Cl substituting for O (6-fold site) in Ba3LaRu2O9 in P63/mmc (1 in 18) was studied in GGA-PBEsol, where its N(E) within ~0.4 eV of E_F equals 0.392 states/eV per atom, its spin polarisation near the Fermi level equals -43.94 %, its net spin magnetic moment per cell equals 4.953 μB and its highest spin magnetic moment among all atomic sites equals 0.731 μB.
Within r²SCAN, Hf2SnSiO8 in Imm2 is found to have an incompressibility of 232 GPa.
Ag3Cu2Al2 in R3m was studied in EAM (force field), where its isotropic shear modulus μ (Hill approximation) equals 37.37 GPa, its aggregate Young's modulus Y (VRH) equals 101.6 GPa, its elastic constant C11 equals 179.9 GPa, its elastic constant C12 equals 95.12 GPa, its elastic constant C13 equals 84.99 GPa and its elastic constant C33 equals 193.3 GPa.
A zinc-for-molybdenum substitution in WC-type MoN in P-6m2 (3.7% Zn) was studied in GGA-PBEsol, where its N(E) within ~0.4 eV of E_F equals 0.517 states/eV per atom.